First-principles data

We ran r²SCAN on Ba$_2$TiOF$_6$ (space group Cc) (remark: signs depend on the cell's orientation) and found that its piezoelectric strain tensor component d$_{11}$ is 1.9 pC/N, its piezoelectric strain tensor component d$_{12}$ is 1.3 pC/N, its piezoelectric strain tensor component d$_{13}$ is -4.5 pC/N, its piezoelectric strain tensor component d$_{15}$ is 7.6 pC/N, its piezoelectric strain tensor component d$_{24}$ is -2.1 pC/N and its piezoelectric strain tensor component d$_{26}$ is 0.7 pC/N.
When Fe$_2$ScSnO$_6$ (space group P1) is calculated with r2SCAN+U and HSE06 (remark: signs depend on the cell's orientation), the piezoelectric strain tensor component d$_{11}$ is 0.6 pC/N, the piezoelectric strain tensor component d$_{12}$ is -0.3 pC/N, the piezoelectric strain tensor component d$_{13}$ is 0.0 pC/N, the piezoelectric strain tensor component d$_{14}$ is -5.8 pC/N, the piezoelectric strain tensor component d$_{15}$ is 0.4 pC/N and the piezoelectric strain tensor component d$_{16}$ is -1.8 pC/N.
We ran r2SCAN+rVV10 and r2SCAN on Ga$_4$SnSe$_7$ (space group Pc) (remark: signs depend on the cell's orientation) and found that its piezoelectric strain tensor component d$_{31}$ is -1.2 pC/N, its piezoelectric strain tensor component d$_{32}$ is 4.1 pC/N, its piezoelectric strain tensor component d$_{33}$ is -2.5 pC/N and its piezoelectric strain tensor component d$_{35}$ is -9.8 pC/N.
When MnSc$_2$Se$_2$S$_2$ (space group Cm) is calculated with r2SCAN and PBEsol+U (remark: signs depend on the cell's orientation), the piezoelectric strain tensor component d$_{11}$ is 1.8 pC/N, the piezoelectric strain tensor component d$_{12}$ is 0.6 pC/N, the piezoelectric strain tensor component d$_{13}$ is -2.3 pC/N, the piezoelectric strain tensor component d$_{15}$ is -1.3 pC/N, the piezoelectric strain tensor component d$_{24}$ is 2.3 pC/N and the piezoelectric strain tensor component d$_{26}$ is -2.4 pC/N.